DFT results

antipolar orthorhombic (Pbca) HfO2 with Sn on 6.25% of the cation sites, clamped to the polar phase's (001) plane at +2% biaxial strain, in its own lowest orientation, one quasi-random Hf30Sn2O64 cell
functional: DFT-PBEsol
remark: not checked against measurements
shortest axis of the pseudocubic unit cell: 4.914 Å
length of the middle pseudocubic axis: 5.117 Å
max(a$_{pc}$, b$_{pc}$, c$_{pc}$): 5.339 Å